DFT results

vdW-DF3-opt1 predicts that CaTe (space group P6_3/mmc) (+1.5% axial strain in the [1-100] direction) has an energy relative to the unstrained structure of 1.178 meV/atom and a longitudinal stress in uniaxial tension (+) or compression (−) of 0.803 GPa.
r²SCAN gives Sr4As2HBr (space group R-3m) a ΔEf of -1.44 eV/atom.